At the r2SCAN level, tetragonal Zn5O4 (space group I-4) shows a cell volume per atom of 11.7 Å3/atom.
According to r2SCAN+U, RuMoF6 (space group Imma) has a cell volume per atom of 19.4 Å3/atom.
According to r2SCAN, hexagonal Nb7Fe6B8 (space group P6/m) has a cell volume per atom of 10.9 Å3/atom.
According to r2SCAN, trigonal Mg2InC (space group P-3) has a cell volume per atom of 21.2 Å3/atom.